DFT results

Formula	System	Theory	Remark	Result
hydroxylated monoclinic HfO2(001), with 7.6 bridging OH per nm²	reaction O-H* + O-AlMe2* → (O)2AlMe* + CH4 (later ligand exchange; following O-H* + AlMe3 → O-AlMe2* + CH4; the grafted Al is bonded to two O and one OH of the surface), 1.06 nm² cell	rev-vdW-DF2//r2SCAN+rVV10	not checked against measurements; other bonds change too	reaction energy ΔE with the products at infinite separation -0.95 eV; ΔE to the adsorbed products (before desorption) -1.15 eV; desorption energy of the gaseous byproduct 0.21 eV
fluorinated beta-Ga2O3(010), 11.6 F/nm²	ligand transfer F* + BCl3 → Cl* + BFCl2, which hands Cl to a top Ga atom (originally bonded to 3 F and 2 O), in-plane supercell area: 1.37 nm2	HSE06-D3(BJ)//r2SCAN+rVV10	not checked against measurements; the ligand ends on another atom; the surface is metastable, as it has a lower form	reaction energy from the most strongly bound state found to the separated products 0.80 eV
cleavage of CH3CH2C* into CH3CHC* and H* on Al/Cu-terminated η2-CuAl(001) (setting with b shortest and a longest)	-	rev-vdW-DF2	not checked against measurements	energy change of the surface reaction, each species adsorbed on its own 0.38 eV
N2H4(ads) → NH2NH(ads) + H(ads) on Mo(321) at a Cl precoverage of 7.2 nm⁻²	periodic surface cell of 1.11 square nanometres	rev-vdW-DF2	not checked against measurements	energy change of the surface reaction, each species adsorbed on its own -0.56 eV
regular-density glassy SiO2 (structure created by bond switching)	reaction Si-O + HCl → Si-Cl + H-O of one molecule with one Si-O bond, single 1.62 Å bond picked for low TS energy, attacked Si 4-fold coordinated by O, leaving O 2-fold coordinated by Si, bond angle at that O 122°	rev-vdW-DF2 on r2SCAN+rVV10 geometries	the same calculation in r2SCAN+rVV10 missed its lab check on reaction energies; the glass is a bond-switching model; the attacked bond doesn't fully break	energy of reaction from the separated gas molecule and glass, negative when energetically favored 0.17 eV
otherwise H-terminated Ge(001)-(2×1)	reaction BCl3(g) → BCl2* + Cl* (dissociative adsorption; BCl2 goes to the Ge atom and Cl to the Sn atom) at neighbouring atoms of two dimers in one row (bare Ge and bare Sn), 2.56 nm² simulation cell	HSE06-D3(BJ)//r2SCAN+rVV10	not checked against measurements	E(product) − E(separated reactants) -1.77 eV
reaction SiH3Cl* → SiH2Cl* + H* on Si-terminated CoSi2(111) precovered with 2.7 Me-amd per nm²	1.49 nm² cell, Me-amd: N,N'-dimethylacetamidinate	RPBE//rev-vdW-DF2	not checked against measurements; the layer rearranges into a lower form than its reference; the layer has a lower arrangement that the search missed	energy change of the surface reaction, each species adsorbed on its own -1.01 eV
reaction Al(dmap)(CH3)* → Al(dmap)* + CH3* on Al/Cu-terminated θ-CuAl2(101)	dmap: 1-dimethylamino-2-propoxide	RPBE//rev-vdW-DF2	this method puts whole depositions too far uphill	energy change of the surface reaction, each species adsorbed on its own 0.19 eV
BH* + * → B* + H* on Ir(100), with * a surface site	-	RPBE//rev-vdW-DF2	not checked against measurements	energy change of the surface reaction, each species adsorbed on its own -0.37 eV
Ru(CH3)F4* fragmentation step giving RuF4* + CH3* on a RuAl(110) slab with an Al/Ru mixed termination	-	optB88-vdW//rev-vdW-DF2	this method puts whole depositions too far uphill	energy change of the surface reaction, each species adsorbed on its own -0.36 eV
Al(CH3O)(CH3)2(ads) → Al(CH3)2(ads) + CH3O(ads) on Al-terminated ZrAl3-type ZrAl3(110)	-	r2SCAN+rVV10//rev-vdW-DF2	this method puts whole depositions too far uphill	energy change of the surface reaction, each species adsorbed on its own 0.18 eV
splitting of chemisorbed CH3CH(CH3)NCCH3 into adsorbed CH3C(CH3)NCCH3 and a hydrogen adatom on Al-terminated NiAl(100)	-	RPBE//rev-vdW-DF2	not checked against measurements	energy change of the surface reaction, each species adsorbed on its own 0.48 eV
SiBrI2* scission to SiBrI* + I* on Si-terminated ZrSi2 (021) (axis convention c < a < b)	-	rev-vdW-DF2	not checked against measurements	energy change of the surface reaction, each species adsorbed on its own -0.94 eV
transfer of one hydrogen atom from SiH3Cl* to the surface, leaving SiH2Cl*, on CoSi(100) (Co/Si-terminated, 3.4 preadsorbed CO/nm²)	periodic surface cell of 1.17 square nanometres	optB88-vdW//rev-vdW-DF2	not checked against measurements; it may split as it lands	energy change of the surface reaction, each species adsorbed on its own 0.02 eV
reaction between adsorbed cyclo[C(CH(CH2)(CH3))CHCHC(CH3)CHCH] and adsorbed O that yields adsorbed cyclo[C(C(CH2)(CH3))CHCHC(CH3)CHCH] and OH on Ru(10-15)	-	rev-vdW-DF2	not checked against measurements	energy change of the surface reaction, each species adsorbed on its own -0.27 eV
amorphous ZnSnO3	reaction Zn-O + H2 → Zn-H + H-O of one molecule with one Zn-O bond, at one 2.07 Å bond picked as typical, with the attacked Zn bonded to 4 O, and the leaving O to 3 Zn and 1 Sn at angles of 80°, 109° and 125° to the bond	rev-vdW-DF2 on r2SCAN+rVV10 geometries	the same calculation in r2SCAN+rVV10 missed its lab check on reaction energies; a learned potential made the glass; other bonds change too; the search is unsure in glasses with a metal; reducing the cations instead may be far more favourable; the energy may include a settling of the glass	energy of reaction from the separated gas molecule and glass, negative when energetically favored 1.64 eV
amorphous hydrogenated silicon carbide (a-SiC:H) containing 42 at.% hydrogen (Si40C44H60 model)	reaction Si-CH3 + H2S → Si-SH + CH4 of one molecule with one Si-CH3 bond, typical-bond average, N = 3	r2SCAN on r2SCAN+rVV10 geometries	the same calculation in r2SCAN+rVV10 missed its lab check on reaction energies; the glass is a bond-switching model	ΔE_r (free gas + empty glass → reacted glass + free gaseous byproduct, < 0 if favorable) -0.82 eV
adsorbate-free (1-102) surface of alpha-phase Al2O3	etch step *OH + *OH → *O + H2O(g) (H2O forming from OH and a neighbouring OH; once the site has reacted with 2 HF), lateral cell size: 1.22 nm²	HSE06-D3(BJ)//r2SCAN+rVV10	not checked against measurements; the initial surface may have a lower form	energy of reaction to form the isolated products 3.92 eV
a-SiCN:H with 21 at.% H (modeled as Si46N32C26H28)	reaction Si-H + H2 → Si-H + H2 of one molecule with one Si-H bond, for one typical Si–H bond of length 1.46 Å, with Si bound to 1 H and 3 N and the departing H bound to 1 Si	r2SCAN on r2SCAN+rVV10 geometries	the same calculation in r2SCAN+rVV10 missed its lab check on reaction energies; the glass is a bond-switching model; this glass's gap and easiest reactions may be those of defects; an exchange, so it measures only a rearrangement of the glass	ΔE_r (free gas + empty glass → reacted glass + free gaseous byproduct, < 0 if favorable) 0.00 eV
borosilicate glass with four B to 15 Si (modelled as Si30B8O72)	reaction Si-O + HCl → Si-Cl + H-O of one molecule with one Si-O bond, mean over 3 typical bonds	r2SCAN+rVV10	this method missed its lab check on reaction energies; the glass is a bond-switching model	energy of reaction from the separated gas molecule and glass, negative when energetically favored 0.89 eV
bare (001) face of tetragonal-phase SrTiO3, terminated by a TiO2 plane	etch step *TiCl + HCl(g) → *TiCl-Cl + H (on 1 O) (HCl splitting its H-Cl bond; once the site has reacted with 1 HCl), in-plane supercell area: 1.21 nm2	ωB97M-V//r2SCAN+rVV10	not checked against measurements; other bonds change too; the product isn't quite the equation's	energy of the product relative to the separated reactants -1.68 eV
Si(110), with one H on each top Si atom	etch step (*Si)(*SiH)SiBr2 → the surface without it + SiBr2(g) (SiBr2 leaving; once the site has reacted with 1 HBr), 1.25 nm² cell	rev-vdW-DF2//r2SCAN+rVV10	not checked against measurements	ΔE (adsorbed products, before desorption) 0.50 eV
surface reaction CH2CCHCHCHCCH_ads → CHCCHCHCHCCH_ads + H_ads on single-crystal Rh(100)	-	rev-vdW-DF2	not checked against measurements	energy change of the surface reaction, each species adsorbed on its own -0.42 eV
unpassivated Ge(100) p(2×2) surface with buckled dimers	reaction Ti(NMe2)3* → Ti(NMe2)2* + NMe2* (further dissociation; following Ti(NMe2)4 → Ti(NMe2)3* + NMe2*; the grafted Ti is bonded to one Ge of the surface), 1.28 nm² simulation cell	RPBE//r2SCAN+rVV10	not checked against measurements; the reference surface isn't in its lowest form	ΔE_rxn 2.91 eV; reaction energy to the product, at the best site found 1.18 eV
Si(001)-2×1 topped by a layer of Ge and otherwise clean	reaction BCl* → B* + Cl* (decomposition of an adsorbed fragment; the group's Cl moves to a surface Ge atom that is two bonds from its site) bridging the two atoms of one dimer (Ge and Ge), computational cell spanning 2.36 nm^2	rev-vdW-DF2//r2SCAN+rVV10	not checked against measurements; a state with two lone dangling bonds may have a lower, spin-polarized form; the reference surface isn't in its lowest form	ΔE_r 0.95 eV
reaction Ni(cyclo[C(CHCH3)CHCHCHCH])* → Ni* + cyclo[C(CHCH3)CHCHCHCH]* on Ni-terminated δ-Ni2Si(100) (axes b < a < c) precovered with 15.3 Si per nm²	periodic surface cell of 1.05 square nanometres	r2SCAN+rVV10//rev-vdW-DF2	this method puts whole depositions too far uphill	energy change of the surface reaction, each species adsorbed on its own 0.10 eV
SiCl3N(C(CH3)(NCH(CH3)2))(CH(CH3)2)* → iPr-amd* + SiCl3* on Ni/Si-terminated NiSi(010) (axes b < a < c)	iPr-amd: N,N'-diisopropylacetamidinate	optB88-vdW//rev-vdW-DF2	not checked against measurements; a lower, chelated state may have been missed	energy change of the surface reaction, each species adsorbed on its own -1.42 eV
amorphous SiOₓ with x = 1.5 (modelled as Si44O66)	reaction Si-Si + HCl → Si-Cl + H-Si of one molecule with one Si-Si bond, at one 2.38 Å bond picked for a low transition state, with the attacked Si bonded to 3 O and 1 Si, and the leaving Si to 2 O and 2 Si at angles of 108°, 108° and 115° to the bond	r2SCAN on r2SCAN+rVV10 geometries	the same calculation in r2SCAN+rVV10 missed its lab check on reaction energies; the glass is a bond-switching model	energy of reaction from the separated gas molecule and glass, negative when energetically favored -0.65 eV
the reaction Hf(cyclo[CCHCHCHCH])(NH)Cl* → Hf(cyclo[CCHCHCHCH])Cl* + NH* on Hf/N-terminated HfN(100)	-	rev-vdW-DF2	this method puts whole depositions too far uphill	energy change of the surface reaction, each species adsorbed on its own 1.73 eV
the reaction NH3* + F* → NH2* + HF* on Si/Ti-terminated C54-TiSi2(131) (axes a < b < c)	-	RPBE//rev-vdW-DF2	not checked against measurements	energy change of the surface reaction, each species adsorbed on its own 1.66 eV
fluorine-terminated bixbyite-type In2O3(111) with a F surface density of 3.4 nm⁻²	ligand transfer F* + AlCl(CH3)2 → CH3* + AlFCl(CH3), which hands CH3 to a top In atom (originally bonded to 3 O and 3 F; already with 2 CH3 in place of as many F; already 2.7 Å from its original site), in-plane supercell area: 1.78 nm2	RPBE//r2SCAN+rVV10	not checked against measurements; other bonds change too	energy change of reaction, separated reactants to products after desorption -0.13 eV; reaction energy from the separated reactants to the adsorbed products, before desorption -1.10 eV; desorption energy of the product molecule 0.97 eV
SiHCl3* → SiHCl2* + Cl* on Si-terminated IrSi(011) (b < a < c) with 19.1 Ir nm⁻² preadsorbed	periodic surface cell of 1.57 square nanometres	RPBE//rev-vdW-DF2	not checked against measurements; the surface itself rearranges; it may split as it lands; an adsorbed state may be short-lived	energy change of the surface reaction, each species adsorbed on its own -1.19 eV